PET-OMAD-S (machine-learned potential) gives SnPdLa2 (P4/mmm) (remark: doubtful: the cell and its end members may not have kept one structure) a formation energy referenced to the Pm-3m phases of Pd3Sn and La3Sn of -224.8 meV/atom.